## Ti2NbC2Si [P-6m2]
r2SCAN meta-GGA results
remark: doubtful: the average over energy may be far from the value at the Fermi level itself, and can even change the other way
DOS within ~0.4 eV of EF: 0.367 states/eV per atom

## FeRu [Pm-3m], +2% biaxial strain in the (001) plane
RPBE results
DOS within ~0.4 eV of EF: 0.951 states/eV per atom
maximum local spin moment: 2.586 μB

## CaMo6S8 [R-3], +1.6% [0001] uniaxial strain, lateral dimensions fixed
GGA-PBEsol results
remark: doubtful
DOS within ~0.4 eV of EF: 0.461 states/eV per atom

## Fe3N4 [Fd-3m]
RPBE results
DOS within ~0.4 eV of EF: 0.667 states/eV per atom
spin polarization P close to the Fermi level: -23.72 %
maximum local spin moment: 1.596 μB

## WHf3O8 [P2/m], on the lattice of WRu3O8
revTPSS results
DOS within ~0.4 eV of EF: 0.389 states/eV per atom

## Ta5Ge3 [P6_3/mcm]
GGA-PBE results
remark: doubtful
DOS within ~0.4 eV of EF: 0.651 states/eV per atom

## AgCuAs2S2 [Pmn21], +1% biaxial strain in the (001) plane, other dimensions held
PBE+D3(BJ) results
DOS within ~0.4 eV of EF: 0.098 states/eV per atom

## Cr7W6 [R-3m]
GGA-PBEsol results
DOS within ~0.4 eV of EF: 1.073 states/eV per atom

## Pb4ZnSe4S4 [R3m]
PBE+D3(BJ) results
DOS within ~0.4 eV of EF: 0.484 states/eV per atom

## Nb3Ti3C2N4 [P3m1]
DFT-LDA results
remark: doubtful
DOS within ~0.4 eV of EF: 0.361 states/eV per atom

## tetragonal perovskite VPbO3, spin polarisation off
GGA-PBE results
DOS within ~0.4 eV of EF: 0.359 states/eV per atom

## Ti3HfSi4 [P2_1/m]
r2SCAN+rVV10 results
DOS within ~0.4 eV of EF: 0.341 states/eV per atom

## Sn (elemental tin) [Pmmn]
revPBE results
DOS within ~0.4 eV of EF: 0.548 states/eV per atom

## TiSnSe4 [P-3m1]
r2SCAN meta-GGA results
DOS within ~0.4 eV of EF: 0.182 states/eV per atom

## Ni2CoRuGe4 [Pm]
r2SCAN meta-GGA results
DOS within ~0.4 eV of EF: 0.381 states/eV per atom

## Ta6O13 [C2/m], biaxially strained by +1.6% in the (001) plane
GGA-PBEsol results
DOS within ~0.4 eV of EF: 0.269 states/eV per atom
elastic strain energy: 8.847 meV/atom
mean biaxial stress (tension positive): 6.343 GPa